- GaSnTaO₆ (gallium tin tantalum oxide) (space group No. 33): r²SCAN+rVV10 crystallographic density D_x 7.83 g/cm^3, E_compound − E_competing phases 25 meV/atom, cohesive energy (E_coh) 6.01 eV per atom
- SrO₂ (strontium oxide) (space group No. 205): r2SCAN meta-GGA crystallographic density D_x 4.17 g/cm^3, E_compound − E_competing phases 110 meV/atom, cohesive energy (E_coh) 4.48 eV per atom [observed: SrO2 (I4/mmm): density = 4.78 g/cm³]
- Ge2SbTe2 (space group R-3m): vdW-DF3-opt2 crystallographic density D_x 6.13 g/cm^3, E_compound − E_competing phases 25 meV/atom, electronic density of states at the Fermi level N(E_F) 0.12 per eV per atom
- LaMoGa intermetallic (space group No. 59): r2SCAN meta-GGA crystallographic density D_x 7.07 g/cm^3, E_compound − E_competing phases 72 meV/atom, cohesive energy (E_coh) 4.52 eV per atom, electronic density of states at the Fermi level N(E_F) 0.64 per eV per atom